Simulation summary

Q: What does rev-vdW-DF2 give for Bi2O2(C2O4) [I-42m]?
A: The magnetic moment is 0.0 μB per atom.

Task: estimate the r²SCAN+U result for Mn2Ga3CrO8 [R-3m] (remark: the magnetic order is undecided).
Answer: magnetic moment 0.2 μB per atom